Calculated properties

Q: What does DFT-r2SCAN give for HfTiZn6 (P4/mmm)?
A: The bulk modulus B is 111 GPa.

Task: estimate the DFT-r2SCAN result for Mg1 S1 Se1 Zn1 (P3m1, No. 156).
Answer: bulk modulus B 60 GPa

Task: estimate the DFT-r2SCAN result for La6Zn5In (Cmmm).
Answer: bulk modulus B 48 GPa

Task: estimate the r2SCAN+U result for Ag1 Ni2 O6 Te1 (P1, No. 1).
Answer: bulk modulus B 154 GPa

Task: estimate the DFT-r2SCAN result for Nb1 Ti3 (Pmmn, No. 59).
Answer: bulk modulus B 127 GPa

Task: estimate the DFT-r2SCAN result for Ca5 Pd2 Sb1 (I4/mcm, No. 140).
Answer: bulk modulus B 40 GPa

Task: estimate the DFT-r2SCAN result for Al10 Fe2 Mg1 (Cmcm, No. 63).
Answer: bulk modulus B 95 GPa

Q: What does DFT-r2SCAN give for Mg2Si5N8 (Cc)?
A: The bulk modulus B is 165 GPa.